Simulation summary

hydroxylated monoclinic ZrO2(-111), with 4.5 bridging OH per nm², carrying the product of O-H* + Ru(cymene)(chd) → O-Ru(cymene)(chd·H)*, H2 adsorbed, 1.33 nm² supercell | r2SCAN+rVV10 | shortest distance from the molecule's H to the surface's Zr: 2.81 Å | net Bader charge of the adsorbed molecule: -0.01 e